{"formula": "RbIn2AsF6", "sg": "F-43m", "xc": "r²SCAN+rVV10", "net magnetic moment [μB per atom]": 0.00}